Computed values

When V₂MnSi₆ [C222] is calculated with OFR2, the mean density of states in a window of roughly ±0.4 eV centred on E_F is 0.356 states/eV per atom, the spin polarization near E_F is -29.26 % and the largest atomic spin magnetic moment is 0.690 Bohr magnetons.